{"compound": "Co9FeIn2N3", "space_group": "P-3m1, no. 164", "method": "N12", "remark": "doubtful: it includes the strain energy of another functional's geometry", "formation energy [eV per atom]": -0.09}
{"compound": "Bi8O8Te3S", "space_group": "P4/mmm", "method": "MACE-MPA-0 (machine-learned potential)", "formation energy [eV per atom]": -1.04}
{"compound": "HfNb2Ir9", "space_group": "P-3m1", "method": "PBEsol", "formation energy [eV per atom]": -0.68}
{"compound": "SrBa5S4O2", "space_group": "C2/m, no. 12", "method": "HSE06", "formation energy [eV per atom]": -2.30}
{"compound": "ZrNiCuAl", "space_group": "P-6m2", "method": "optPBE-vdW", "remark": "doubtful: it includes the strain energy of another functional's geometry", "formation energy [eV per atom]": -0.49}
{"compound": "Pd2Ni2Pt4Mg", "space_group": "Imm2, no. 44", "method": "vdW-DF2", "remark": "doubtful", "formation energy [eV per atom]": -0.25}
{"compound": "Ba3W2O9", "space_group": "R-3c", "method": "PBEsol", "formation energy [eV per atom]": -2.75}
{"compound": "CdPbOCl2", "space_group": "P21/c, no. 14", "method": "HSE06", "formation energy [eV per atom]": -1.23}
{"compound": "W5Mo3N8", "space_group": "C2/m, no. 12", "method": "PET-OMat-S (machine-learned potential)", "formation energy [eV per atom]": -0.35}
{"compound": "Pd2Ni6PtFeMn2", "space_group": "P1, no. 1", "method": "PBEsol", "formation energy [eV per atom]": -0.10}
{"compound": "Li2GeZrSe4", "space_group": "P2/m, no. 10", "method": "r2SCAN+rVV10", "formation energy [eV per atom]": -1.18}
{"compound": "BiAcK2Te4", "space_group": "P2/m, no. 10", "method": "SCAN", "formation energy [eV per atom]": -1.14}
{"compound": "Zn2Au5", "space_group": "C2/c, no. 15", "method": "r2SCAN+SOC", "remark": "doubtful: it includes the strain energy of another functional's geometry", "formation energy [eV per atom]": -0.15}
{"compound": "InZnBa3Ge2", "space_group": "C2/c, no. 15", "method": "r2SCAN+SOC", "remark": "doubtful: it includes the strain energy of another functional's geometry", "formation energy [eV per atom]": -0.60}
{"compound": "Rb4SbAsSn2H2", "space_group": "Pm, no. 6", "method": "HSE06", "formation energy [eV per atom]": -0.34}
{"compound": "BiSb3Se8", "space_group": "P1, no. 1", "method": "rev-vdW-DF2", "formation energy [eV per atom]": -0.21}
{"compound": "Al4Ga2CdLa", "space_group": "P4/mmm, no. 123", "method": "PBEsol", "formation energy [eV per atom]": -0.21}
{"compound": "Pd3C", "space_group": "R-3c, no. 167", "method": "PET-OMat-S (machine-learned potential)", "formation energy [eV per atom]": 0.14}
{"compound": "Ac4O4BrCl3", "space_group": "I4mm, no. 107", "method": "MACE-MPA-0 (machine-learned potential)", "formation energy [eV per atom]": -3.28}
{"compound": "Sb4As2TeS3", "space_group": "Cm", "method": "LDA", "remark": "doubtful: it includes the strain energy of another functional's geometry", "formation energy [eV per atom]": -0.18}
{"compound": "SrCa2Pd2", "space_group": "P4/mbm", "method": "MACE-MPA-0 (machine-learned potential)", "formation energy [eV per atom]": -0.55}
{"compound": "Zr6B2CS3", "space_group": "C2/m, no. 12", "method": "HSE06", "remark": "doubtful: it includes the strain energy of another functional's geometry", "formation energy [eV per atom]": -1.39}
{"compound": "Ga2Si2O7", "space_group": "P21/c, no. 14", "method": "HSE06", "formation energy [eV per atom]": -2.45}
{"compound": "Co2AlSi2", "space_group": "P-3m1", "method": "LDA", "remark": "doubtful: it includes the strain energy of another functional's geometry", "formation energy [eV per atom]": -0.67}
{"compound": "PdCoSi", "space_group": "P4/nmm, no. 129", "method": "r²SCAN", "formation energy [eV per atom]": -0.46}
{"compound": "Ta3Nb3In2", "space_group": "I4mm", "method": "HSE06", "formation energy [eV per atom]": -0.07}
{"compound": "Y2Li2I5Br3", "space_group": "Cm, no. 8", "method": "PET-MAD-S 1.6+D3(BJ) (machine-learned potential)", "formation energy [eV per atom]": -1.94}
{"compound": "Al3InP2As2", "space_group": "Cm, no. 8", "method": "LDA", "formation energy [eV per atom]": -0.45}
{"compound": "Zr2TiSnTe8", "space_group": "P2/m", "method": "TM", "remark": "doubtful: it includes the strain energy of another functional's geometry", "formation energy [eV per atom]": -0.66}
{"compound": "Ga2Mo3VC2", "space_group": "P3m1, no. 156", "method": "r²SCAN", "formation energy [eV per atom]": -0.27}
{"compound": "Ni2PtCo3", "space_group": "C2/m, no. 12", "method": "r²SCAN", "formation energy [eV per atom]": -0.02}
{"compound": "InTa2Se2S2", "space_group": "Imm2, no. 44", "method": "PET-OMAD-S (machine-learned potential)", "formation energy [eV per atom]": -0.92}